DFT results

compound	space group	system	functional	calculated E_g^dir [eV]
tetragonal Al4CN2O	I-42m	12 GPa	TM	2.502